DFT results

DFT-PBE run on AgCuAs2S2(100) surface in No. 31, 7.8 Å thick finished: average nearest-neighbor distance = 2.297 Å, distance between the top and bottom atomic planes of the slab = 6.357 Å, minimum distance between any two atoms = 2.219 Å
DFT-r2SCAN run on w-BN(10-10) surface in No. 186, 6.6 Å thick finished: average nearest-neighbor distance = 1.417 Å, distance between the top and bottom atomic planes of the slab = 6.879 Å, minimum distance between any two atoms = 1.417 Å
DFT-PBE run on Ni2In3 in P-3m1, (0001) surface, 16.1 Å film finished: average nearest-neighbor distance = 2.667 Å, distance between the top and bottom atomic planes of the slab = 14.55 Å, minimum distance between any two atoms = 2.641 Å
DFT (LDA) run on C49-TiSi2(001) surface, 8.8 Å thick finished: average nearest-neighbor distance = 2.447 Å, distance between the top and bottom atomic planes of the slab = 7.290 Å, minimum distance between any two atoms = 2.348 Å
DFT-PBE run on CrSi2-type NbGe2(0001) surface, 11.4 Å thick finished: average nearest-neighbor distance = 2.635 Å, distance between the top and bottom atomic planes of the slab = 9.421 Å, minimum distance between any two atoms = 2.587 Å
DFT-PBEsol run on NbPSe(100) surface in No. 71, 6.9 Å thick finished: average nearest-neighbor distance = 2.440 Å, distance between the top and bottom atomic planes of the slab = 5.976 Å, minimum distance between any two atoms = 2.199 Å
r²SCAN+D3(BJ) run on rhombohedral Sb2Te3 in No. 166, 2D form, 1 layer thick finished: average nearest-neighbor distance = 3.026 Å, thickness between the outermost atoms = 7.380 Å, unit cell dimension a = 4.260 Å
DFT-PBEsol run on fergusonite YNbO4(110) surface in No. 15, 9.5 Å thick finished: average nearest-neighbor distance = 1.943 Å, distance between the top and bottom atomic planes of the slab = 8.534 Å, minimum distance between any two atoms = 1.833 Å